## CaCuO3Sr [C2/m]
r2SCAN shifted to the HSE06 gap results
long-wavelength refractive index: 2.12
ion-clamped dielectric constant: 4.48
refractive index at a wavelength of 589 nm: 2.25
long-wavelength Δn: 0.610
birefringence Δn at 589 nm: 0.856
absorption threshold for vertical transitions at α = 1 μm⁻¹: 3.50 eV

## trigonal silver fulminate (AgCNO) [R-3]
r2SCAN shifted to the HSE06 gap results
long-wavelength refractive index: 1.95
ion-clamped dielectric constant: 3.80
refractive index at a wavelength of 589 nm: 2.02
long-wavelength Δn: 0.498
birefringence Δn at 589 nm: 0.545
V-number: 19

## CsSrBiBr6 [P312]
r2SCAN shifted to the HSE06 gap with spin–orbit coupling results
long-wavelength refractive index: 1.88
ion-clamped dielectric constant: 3.52
refractive index at a wavelength of 589 nm: 1.98
long-wavelength Δn: 0.002
birefringence Δn at 589 nm: 0.004
V-number: 10

## Ca2HoO6U [R3]
r2SCAN+U shifted to the HSE06 gap results
long-wavelength refractive index: 1.93
ion-clamped dielectric constant: 3.72
refractive index at a wavelength of 589 nm: 1.96
long-wavelength Δn: 0.016
birefringence Δn at 589 nm: 0.016
V-number: 37

## As2Li2MgZn [P-4m2]
r2SCAN shifted to the HSE06 gap results
long-wavelength refractive index: 2.89
ion-clamped dielectric constant: 8.33
refractive index at a wavelength of 589 nm: 3.31
long-wavelength Δn: 0.011
birefringence Δn at 589 nm: 0.018
absorption threshold for vertical transitions at α = 1 μm⁻¹: 1.83 eV

## Ce2Na3Se6Y [C2/m]
r2SCAN+rVV10 shifted to the HSE06 gap results
long-wavelength refractive index: 2.15
ion-clamped dielectric constant: 4.64
refractive index at a wavelength of 589 nm: 2.22
long-wavelength Δn: 0.104
birefringence Δn at 589 nm: 0.121
V-number: 22

## LiAgO [I4/mmm]
r2SCAN shifted to the HSE06 gap results
long-wavelength refractive index: 2.20
ion-clamped dielectric constant: 4.82
refractive index at a wavelength of 589 nm: 2.32
long-wavelength Δn: 0.110
birefringence Δn at 589 nm: 0.133
absorption threshold for vertical transitions at α = 1 μm⁻¹: 3.38 eV

## CaSeSrTe [R3m]
r2SCAN+rVV10 shifted to the HSE06 gap results
long-wavelength refractive index: 2.31
ion-clamped dielectric constant: 5.33
refractive index at a wavelength of 589 nm: 2.45
long-wavelength Δn: 0.006
birefringence Δn at 589 nm: 0.003
absorption threshold for vertical transitions at α = 1 μm⁻¹: 3.26 eV

## C16H10N2OS [P-1]
r2SCAN+rVV10 shifted to the HSE06 gap results
long-wavelength refractive index: 1.94
ion-clamped dielectric constant: 3.76
refractive index at a wavelength of 589 nm: 2.09
long-wavelength Δn: 0.441
birefringence Δn at 589 nm: 0.592
absorption threshold for vertical transitions at α = 1 μm⁻¹: 2.54 eV

## AcBLi2S4 [I-42m]
r2SCAN shifted to the HSE06 gap results
long-wavelength refractive index: 2.28
ion-clamped dielectric constant: 5.20
refractive index at a wavelength of 589 nm: 2.37
long-wavelength Δn: 0.027
birefringence Δn at 589 nm: 0.028
V-number: 20

## Pr(HF)(BF4)2F [P21/m]
r2SCAN shifted to the HSE06 gap results
long-wavelength refractive index: 1.39
ion-clamped dielectric constant: 1.94
refractive index at a wavelength of 589 nm: 1.40
long-wavelength Δn: 0.009
birefringence Δn at 589 nm: 0.009
V-number: 120

## P2PtRb2 [Cmcm]
r2SCAN+rVV10 shifted to the HSE06 gap results
long-wavelength refractive index: 2.72
ion-clamped dielectric constant: 7.42
refractive index at a wavelength of 589 nm: 3.42
long-wavelength Δn: 0.604
birefringence Δn at 589 nm: 1.313
absorption threshold for vertical transitions at α = 1 μm⁻¹: 1.76 eV

## As3OSr3Ta [Pnma]
r2SCAN+rVV10 shifted to the HSE06 gap results
long-wavelength refractive index: 2.69
ion-clamped dielectric constant: 7.22
refractive index at a wavelength of 589 nm: 3.38
long-wavelength Δn: 0.383
birefringence Δn at 589 nm: 0.897
absorption threshold for vertical transitions at α = 1 μm⁻¹: 2.01 eV

## Cs2Po2Pt [Immm]
r2SCAN shifted to the HSE06 gap with spin–orbit coupling results
long-wavelength refractive index: 2.76
ion-clamped dielectric constant: 7.64
refractive index at a wavelength of 589 nm: 3.27
long-wavelength Δn: 0.923
birefringence Δn at 589 nm: 1.698
absorption threshold for vertical transitions at α = 1 μm⁻¹: 1.66 eV

## BiOSe [I4/mmm]
r2SCAN shifted to the HSE06 gap results
long-wavelength refractive index: 3.17
ion-clamped dielectric constant: 10.0
refractive index at a wavelength of 589 nm: 3.25
long-wavelength Δn: 0.228
birefringence Δn at 589 nm: 0.390
absorption threshold for vertical transitions at α = 1 μm⁻¹: 1.28 eV

## Na2TlGaSe4 [I-42m]
r2SCAN+rVV10 shifted to the HSE06 gap results
long-wavelength refractive index: 2.67
ion-clamped dielectric constant: 7.16
refractive index at a wavelength of 589 nm: 3.08
long-wavelength Δn: 0.367
birefringence Δn at 589 nm: 0.457
absorption threshold for vertical transitions at α = 1 μm⁻¹: 2.37 eV

## CsF8LiPu2 [P2/m]
r2SCAN shifted to the HSE06 gap results
long-wavelength refractive index: 1.53
ion-clamped dielectric constant: 2.34
refractive index at a wavelength of 589 nm: 1.54
long-wavelength Δn: 0.027
birefringence Δn at 589 nm: 0.031
V-number: 52

## Ca3Zn(SeO3)4 [I41/a]
r2SCAN shifted to the HSE06 gap results
long-wavelength refractive index: 1.74
ion-clamped dielectric constant: 3.02
refractive index at a wavelength of 589 nm: 1.77
long-wavelength Δn: 0.007
birefringence Δn at 589 nm: 0.008
V-number: 40

## CrGaMgO4 [P4_122]
r2SCAN+U shifted to the HSE06 gap results
long-wavelength refractive index: 1.90
ion-clamped dielectric constant: 3.60
refractive index at a wavelength of 589 nm: 1.93
long-wavelength Δn: 0.003
birefringence Δn at 589 nm: 0.004
V-number: 41

## YCr4Cm3O12 [Pm]
r2SCAN+U shifted to the HSE06 gap results
long-wavelength refractive index: 2.19
ion-clamped dielectric constant: 4.80
refractive index at a wavelength of 589 nm: 2.24
long-wavelength Δn: 0.024
birefringence Δn at 589 nm: 0.026
V-number: 34

## OPS3Tl3 [P6_3]
r2SCAN+rVV10 shifted to the HSE06 gap results
long-wavelength refractive index: 2.40
ion-clamped dielectric constant: 5.75
refractive index at a wavelength of 589 nm: 2.56
long-wavelength Δn: 0.068
birefringence Δn at 589 nm: 0.084
absorption threshold for vertical transitions at α = 1 μm⁻¹: 3.14 eV

## HfSnTe4 [Cmc2_1]
r2SCAN+rVV10 shifted to the HSE06 gap results
long-wavelength refractive index: 3.59
ion-clamped dielectric constant: 12.9
refractive index at a wavelength of 589 nm: 4.27
long-wavelength Δn: 0.597
birefringence Δn at 589 nm: 0.815
absorption threshold for vertical transitions at α = 1 μm⁻¹: 1.07 eV

## (NH4)2Cu(PO3F)2·2H2O [C2/m]
r2SCAN+rVV10 shifted to the HSE06 gap results
long-wavelength refractive index: 1.51
ion-clamped dielectric constant: 2.28
refractive index at a wavelength of 589 nm: 1.52
long-wavelength Δn: 0.053
birefringence Δn at 589 nm: 0.057
V-number: 78

## BGaNiO4 [Cmcm]
r2SCAN+U shifted to the HSE06 gap results
long-wavelength refractive index: 1.87
ion-clamped dielectric constant: 3.50
refractive index at a wavelength of 589 nm: 1.90
long-wavelength Δn: 0.038
birefringence Δn at 589 nm: 0.035
V-number: 49